Simulation summary

We ran r2SCAN+rVV10 on the (001) surface of La5N4Cl in C2/m and found that its surface energy σ is 0.72 J m-2.
We ran r2SCAN on the (31-42) surface of VTi6O12 in R-3 and found that its surface energy σ is 1.07 J m-2.